PBEsol+U gives high-temperature tetragonal La$_2$NiO$_4$ an electronic contribution to the dielectric constant of 5.44, an ε$_{ion}$ of 44.4, a refractive index of 2.33, a n$_{max}$ − n$_{min}$ of 0.114, a normal-incidence reflectance below the band gap of 0.160 and an electronic polarizability α$_e$ of 13.2 Å³ per formula unit.
HSE06 hybrid DFT predicts that GeSe (R-3m) has an electronic contribution to the dielectric constant of 15.1, a refractive index of 3.88, a n$_{max}$ − n$_{min}$ of 1.539, a normal-incidence reflectance below the band gap of 0.349 and an electronic polarizability α$_e$ of 9.34 Å³ per formula unit. In experiments on GeSe (Pnma), the refractive index is 4.25 (at 589 nm).
r2SCAN and HSE06 predicts that Cu$_3$Mo$_2$O$_9$ (Pnma, No. 62) has an electronic contribution to the dielectric constant of 3.79, a refractive index of 1.95, a n$_{max}$ − n$_{min}$ of 0.115, a normal-incidence reflectance below the band gap of 0.103, an electronic polarizability α$_e$ of 22.3 Å³ per formula unit and a highest longitudinal-optic (LO) polar mode frequency of 1013 cm⁻¹.
r2SCAN+U and PBEsol+U predicts that Sr3V2O6 (P-1) has an electronic contribution to the dielectric constant of 5.17, an ε$_{ion}$ of 11.9, a refractive index of 2.27, a n$_{max}$ − n$_{min}$ of 0.409, a normal-incidence reflectance below the band gap of 0.152 and an electronic polarizability α$_e$ of 20.2 Å³ per formula unit.